Computed values

β-Ga2O3 in C2/m, (100) surface, 17.9 Å film
functional: DFT (PBE)
remark: doubtful: it includes the strain energy of another functional's geometry
E_surf: 0.41 J/m²

Fe in Fm-3m, (110) surface, 4.8 Å film
functional: WC
remark: doubtful: it includes the strain energy of another functional's geometry
E_surf: 3.54 J/m²
observed: Fe (Im-3m): mean surface energy = 1.95 J/m² (in ultra high vacuum or helium)

MgZnPI in P3m1, (11-20) slab, 8.5 Å thick film
functional: r2SCAN meta-GGA
remark: doubtful: it includes the strain energy of another functional's geometry
E_surf: 0.35 J/m²

CuZr2 in I4/mmm, (110) slab, 4.5 Å thick film
functional: DFT-LDA
remark: doubtful: it includes the strain energy of another functional's geometry
E_surf: 1.94 J/m²